Simulation summary

hexagonal La2O3 [P-3m1], Sb on La's site, charge +1, spin 1/2, about C3v symmetry, nucleus: La with 7 O at 2.38 to 2.78 Å, 5.3 Å from the atom with the most spin, mean of 3 alike; PBEsol on HSE06 geometries (remark: this charge is never the stable one; the isotropic part lacks core polarization); ¹³⁹La isotropic hyperfine coupling constant: 10.8 MHz; anisotropic ¹³⁹La hyperfine coupling constant b (A∥ = a + 2b): 0.35 MHz
ordered Hf0.5Zr0.5O2 [Pc], Zr-site La next to Zr-site Y (La_Zr–Y_Zr), polar orthorhombic phase, Hf and Zr in alternate (001) planes, charge -1, spin 1/2, about C1 symmetry, nucleus: La with 8 O at 2.29 to 2.94 Å, part of the defect, 2.29 Å from the atom with the most spin; HSE (remark: this charge is never the stable one; the isotropic part lacks core polarization); ¹³⁹La isotropic hyperfine coupling constant: 132 MHz; anisotropic ¹³⁹La hyperfine coupling constant b (A∥ = a + 2b): 53.2 MHz